Calculated properties

We ran rVV10 on SrMgHfTiO6 in Pmm2 (remark: doubtful) and found that its orientationally averaged effective hole mass (harmonic average) is 1.701 m0. When YGa₂AlN₄ in Cmm2 is calculated with BLYP, the calculated band gap is 1.47 eV. We ran EAM (force field) on the (110) Co surface in Fm3̄m (5.0 Å film) and found that its specific surface energy is 2.98 J/m^2. Measurements on Co (Fm-3m) find a mean surface energy of 1.95 J/m² (solid-vapour, near melting point). We ran DFT (PBEsol) on Sb_Si (site 2 of 2) in TaTi₃Si₄ in Pmmm (1 in 16) and found that its near-Fermi-level density of states (DOS, window half-width ≈ 0.4 eV) is 0.596 states/eV per atom. When an isolated sheet of 1T-TaS₂ in P3̄m1 (2 layers) is calculated with rev-vdW-DF2, the energy of cleavage is 0.43 J/m^2. We ran DFT (PBEsol) on a (101̄0) thin film of GaAl₅N₆ (about 9 Å thick ({11-20} on the underlying hexagonal axes), with In for the outermost Al) and found that its electron affinity is 4.01 eV. When neutral Vac_V in VNbO₄ in Imm2 (24-atom cell) is calculated with HSEsol, the total spin magnetic moment of the cell is 3 Bohr magnetons and the highest spin magnetic moment among all atomic sites is 0.751 Bohr magnetons. We ran DFT (LDA) on the (0001) alpha-quartz BeF₂ surface (5.2 Å film) and found that its calculated band gap is 7.19 eV. When InBi in P4/nmm is calculated with DFT (PBEsol) (remark: doubtful), the average Fermi velocity is 6.577 10⁵ m/s. We ran PET-OMat-S (machine-learned potential) on a neutral Ti vacancy (next to 5 N and 1 O) in HfTi2N2O in I4mm (30-atom cell, from the pure elements) and found that its ΔE_f is 1.29 eV. We ran HSE06@PBE on the (110) NbN surface in I4₁md (17.5 Å film) and found that its calculated E_g (direct) is 0.823 eV. When P_As in Li₂NbAsO₆ in R3 (1 in 4) is calculated with HSE06@PBE, the calculated largest energy gap near the Fermi level is 4.578 eV and the calculated HOMO-LUMO energy gap ΔE_HL is 4.578 eV.